Compound  Space group  Functional  Remark  net magnetic moment μ [Bohr magnetons per atom]
Cs7Cu3As2  P-3m1  DFT-r2SCAN  the magnetic order is undecided  0.09
MgZnF4  I-4m2  DFT-r2SCAN  -  0.00
cubic BiHgSrNa  F-43m  r2SCAN+rVV10  -  0.00
orthorhombic Al3Ca2  Cmcm  r2SCAN+rVV10  -  0.00
rhombohedral Zr2ScB4N  R3m  DFT-r2SCAN  -  0.00
columbite-type magnesium niobate  -  DFT-r2SCAN  -  0.00
trigonal Sb3AsSe5S  P3m1  r2SCAN+rVV10  -  0.00
hexagonal Ti4Lu2Ba6O17  P63/mmc  r2SCAN+U  -  0.00
tetragonal NbTi4N5  I4/m  DFT-r2SCAN  -  0.00
orthorhombic NaGeB3  Pnnm  DFT-r2SCAN  -  0.00
wurtzite beryllia  P63mc  r2SCAN+rVV10  -  0.00
orthorhombic FeCoO3  Pnma  r2SCAN+U  -  0.00
trigonal Hf3Nd3PbSbO14  P3121  DFT-r2SCAN  4f moments left out  0.00
trigonal ZrY2BaTe6  P-31m  DFT-r2SCAN  -  0.00
rhombohedral Cu3Pd4H3  R3  r2SCAN+rVV10  -  0.00
tetragonal Ir2Sm5O12  I41/a  DFT-r2SCAN  4f moments left out  0.16
monoclinic scandium vanadate (ScVO4)  P2/c  DFT-r2SCAN  -  0.00
cubic Cs2Ge2Te5  P213  r2SCAN+rVV10  -  0.00
triclinic Bi3TlTe2I6  P-1  r2SCAN+rVV10  -  0.00
tetragonal SnInS2  P4/mmm  DFT-r2SCAN  -  0.00
GaAlSe2Br2  Pm  DFT-r2SCAN  -  0.00
hexagonal arsenic(III) sulfide (As2S3)  P63cm  r2SCAN+rVV10  -  0.00
trigonal ordered Sc0.5Al2.5N2  P3m1  DFT-r2SCAN  -  0.00
trigonal ZnLi2S2  P3m1  DFT-r2SCAN  -  0.00
LiTi2N3  Immm  DFT-r2SCAN  -  0.00
Mg2Ni9Ge8  P-31m  DFT-r2SCAN  -  0.00
monoclinic FeCa4O5  C2/m  r2SCAN+U  -  0.00
LaBe2B3O8  Cc  r2SCAN+rVV10  -  0.00
tetragonal Mg3Li2Rb2H4F6  I4/mmm  r2SCAN+rVV10  -  0.00
tetragonal V2PbSrLi2O8  P-4  DFT-r2SCAN  -  0.00
BaCdGeS4  Ama2  r2SCAN+rVV10  -  0.00
tetragonal BeMg3Se4  I-42m  r2SCAN+rVV10  -  0.00